Calculations on MnCdNi2 (I4/mmm) with HSE06 yield a DOS near EF (about ±0.4 eV) of 0.212 states/eV per atom and a maximum local spin moment of 4.269 Bohr magnetons.
With r2SCAN, we obtain for AgFe2GaTe4 (Fmm2) (remark: not the ground state) a DOS near EF (about ±0.4 eV) of 0.584 states/eV per atom, a spin polarization near EF of -66.61 % and a maximum local spin moment of 3.329 Bohr magnetons.